DFT results

According to transition-state theory on r2SCAN+rVV10, bis(cyclopentadienyl)dimethylhafnium adsorbed on amorphous SiO2 with 4.1 OH per nm² (1.45 nm² cell, gas at 10 Pa) (remark: not checked against measurements; one patch of a glass that a learned potential made; the slab has a lower form) has a log10(θ) at adsorption-desorption equilibrium for the intact molecule, 250 °C, reactions ignored of -3.7.